Calculated properties

## Ru(0001) (clean) vs. a-HfO2 (6.7 OH nm⁻²), initial uptake of (cyclopentadienyl)tris(dimethylamido)hafnium after the inhibitor iodoethane (100 Pa; a full layer wherever it stays), under 10 Pa of precursor
transition-state theory on optB88-vdW//r2SCAN+rVV10 (no better than guessing on published processes) results
remark: r2SCAN+rVV10 missed its lab check on sticking probabilities; first steps on ideal surfaces, not a film's selectivity; one patch of a glass that a learned potential made; this approach missed its lab check on selectivity; uptake on HfO2 is rough; uptake on Ru(0001) may be too high
decadic logarithm of the uptake rate ratio r(Ru(0001))/r(HfO2) at 150 °C: -1.6
decadic logarithm of the uptake rate ratio r(Ru(0001))/r(HfO2) at 250 °C: -1.3